Simulation summary

L12 Zr3In, after r2SCAN structural relaxation; DFT-HSE06; average Fermi velocity: 4.76 ×10⁵ m/s
reaction SiH(OSiH3)(SiH3)-SiH3 + HF2⁻ (Si-Si cleavage, aqueous, Si native oxide cluster model), explicit solvation by 3 further H2O, 1 mol dm⁻³ etchant, by an associative mechanism; r2SCAN-D4/SMD//B3LYP-D4 (remark: this method missed its lab check); ΔG of the reactant complex vs. separated reactants (25 °C): 32.8 kJ/mol; Gibbs free energy of the first intermediate (adduct) relative to the separated reactants at 25 °C: 36.1 kJ/mol; G_rel of the second TS (Si–Si bond rupture, 25 °C, zero at the isolated reactants): 69.3 kJ/mol; Gibbs free energy change at 25 °C from the separated reactants to the second intermediate, with the bond broken and a new group bonded to the central atom: 65.5 kJ/mol; TS3 Gibbs energy vs. free reactants (2 H transfers, 25 °C): 65.8 kJ/mol; free energy of the product complex with respect to the isolated reactants at 25 °C: -88.4 kJ/mol
adsorbate-free Cu (111) facet, C atom (in C2H5Zn; bonded to 3 H and C) of reacted ZnEt2 (split into C2H5Zn (on Cu) and C2H5 (on Cu)), adsorbate coverage of 0.67 per nm²; r2SCAN+rVV10 (remark: other products may be lower); C-H bond length (min): 1.09 Å; distance from C to its farthest bonded H neighbor: 1.10 Å; interatomic distance between bonded C atoms: 1.53 Å; vertical distance above the highest heavy atom of the adsorbate-free surface: 4.0 Å
gas-phase dissociative ionization e⁻ + Te(OH)(OEt) → Te(OH)⁺ + OEt + 2 e⁻; PBE0-D3(BJ)//ωB97X-D3(BJ) (remark: not checked against measurements; a structure keeps a stray imaginary mode); thermochemical reaction threshold ΔE(0 K): 10.78 eV